## MgCd2ZnSe4 (Cm)
PBEsol+U results
hole mass (harmonic mean over directions): 0.314 m_e
energy of mixing from Cd3ZnSe4 and Mg3ZnSe4 in the Cm structure: 3.593 meV/atom

## CsKTlTaSe4 (I222)
PBEsol results
calculated band gap: 2.13 eV

## Ba3ZnO (Pm-3m), in the unit cell of Ca3ZnO
HSE06 results
remark: without LO-TO splitting
highest zone-center phonon frequency: 346 cm-1

## NiCuTe (F-43m), -1% equibiaxial strain in (001)
r2SCAN+SOC results
volume: 16.4 Å³/atom

## WAg2Ni (P4/mmm)
PBEsol results
volume: 15.0 Å³/atom

## Mn4ZnSSeTe3 (Cm)
PBEsol results
remark: not the ground state
lowest optical phonon at the zone centre (negative if imaginary): 38.64 cm⁻¹

## Ti3Nb2Au (P4/mmm)
PET-MAD-S 1.6 (machine-learned potential) results
shear modulus (Hill average): 28.14 GPa
Young's modulus (Hill average): 78.56 GPa
elastic constant C11: 150.8 GPa
elastic constant C12: 133.2 GPa
elastic constant C13: 105.2 GPa
elastic constant C33: 150.3 GPa

## Ba2ZrFeO6 (Fm-3m)
BEEF-vdW results
volume: 13.9 Å³/atom